HISS run on Ru4AuGa5 (P4/mmm) finished: DOS within ~0.2 eV of EF = 0.241 states/eV per atom
DFT (LDA) run on CoNi3Al4 (Pmmm), +2% biaxial strain in the (100) plane finished: DOS within ~0.2 eV of EF = 0.468 states/eV per atom
DFT-PBEsol run on Hf2Si (I4/mcm) finished: DOS within ~0.2 eV of EF = 0.412 states/eV per atom
HSE12 run on monoclinic Nb₂As₂P (Cm), lattice parameters set to Mo₂As₂P values finished: DOS within ~0.2 eV of EF = 0.338 states/eV per atom
DFT-PBEsol run on CaVIrGe2 (I-4m2) finished: DOS within ~0.2 eV of EF = 0.795 states/eV per atom, degree of spin polarisation around EF = 58.26 %, largest on-site spin moment = 0.676 μ_B, magnetocrystalline anisotropy K per atom (K > 0 for an easy axis) = 0.082 meV/atom, MAE per unit volume (positive for easy-axis anisotropy) = 0.749 MJ/m³, mL (most magnetic element) = 0.030 μ_B
DFT-PBEsol run on orthorhombic Co₃Ge (Cmcm), ferromagnetic (001) planes stacked antiferromagnetically finished: DOS within ~0.2 eV of EF = 2.073 states/eV per atom, largest on-site spin moment = 0.320 μ_B, E − E(FM start) = 103.5 meV per Co atom
WC run on cubic TiTaRe₄ (F-43m), lattice parameters set to TiTaCr₄ values finished: DOS within ~0.2 eV of EF = 0.888 states/eV per atom
DFT-r2SCAN run on Pd7PbP2 (I4/mmm), +2.4% biaxial strain in the (001) plane, other dimensions held (remark: doubtful) finished: DOS within ~0.2 eV of EF = 0.469 states/eV per atom
AM05 run on trigonal NiPd₃InBi (P3m1) finished: DOS within ~0.2 eV of EF = 0.585 states/eV per atom
SCAN run on PtTe2 (P63mc) finished: DOS within ~0.2 eV of EF = 0.309 states/eV per atom
rev-vdW-DF2 run on cubic NbNi₅ (F-43m), pressure: 3 GPa finished: DOS within ~0.2 eV of EF = 0.754 states/eV per atom
mBEEF run on trigonal Si₂Ge₃C (P3m1) finished: DOS within ~0.2 eV of EF = 0.069 states/eV per atom